Computed values

Compound	Space group	Case	Theory	Remark	Highest zone-center phonon [cm⁻¹]
NbCoCu4	F-43m	-	PET-OMat-S (machine-learned potential)	without LO-TO splitting	396
TaVN	P4/nmm	-	MACE-MPA-0 (machine-learned potential)	without LO-TO splitting	478
C26H26F2N2S3	P-1	-	rVV10	without LO-TO splitting	3132
Cu5Zn4Pb	P4/mmm	-	DFT-PBEsol	without LO-TO splitting	202
Ag5Pt2	I4/mmm	-	DFT-PBEsol	without LO-TO splitting	182
B1 hafnium carbide	-	-	SevenNet-l3i5 (machine-learned potential)	without LO-TO splitting	314
potassium oxide (K2O)	Pnma	-	MACE-MPA-0 (machine-learned potential)	without LO-TO splitting	274
ZrSi4C5	R3m	-	MACE-MPA-0 (machine-learned potential)	without LO-TO splitting	812
CsNa2As	Fm-3m	-	DFT (r2SCAN)	without LO-TO splitting	134
InGe	F-43m	-	AM05	without LO-TO splitting	166
Cs2NaAgF6	Fm-3m	-	DFT-PBEsol	without LO-TO splitting	425
Ti2ScN	R-3m	-	MACE-MPA-0 (machine-learned potential)	without LO-TO splitting	500
BaAg2HfSe4	I222	-	DFT-PBEsol	without LO-TO splitting	230
Mn4Co3Ni	P4/mmm	-	DFT-PBEsol	without LO-TO splitting	316
AlIn4Sb3As2	R3m	-	PET-OMat-S (machine-learned potential)	without LO-TO splitting	335
TiCo7	Fm-3m	-	SevenNet-0 (machine-learned potential)	without LO-TO splitting	311
UReB3	P63/mmc	-	DFT (r2SCAN)	without LO-TO splitting	958
C10H4Cl4N2O2	C2/c	1.5 GPa	rVV10	without LO-TO splitting	3112
LuCuBi2	P4/nmm	-	SevenNet-0 (machine-learned potential)	without LO-TO splitting	127
BiGaO2S	P4mm	-	MACE-MPA-0 (machine-learned potential)	without LO-TO splitting	489
C2N4O4S3	C2/c	-	rVV10	without LO-TO splitting	1454
Au2In3Sn2	I4mm	-	SevenNet-0 (machine-learned potential)	without LO-TO splitting	103
Pb2CaNSb	P4/mmm	-	PET-OMat-S (machine-learned potential)	without LO-TO splitting	367
Cu2InO4	I41/a	-	MACE-MPA-0 (machine-learned potential)	without LO-TO splitting	553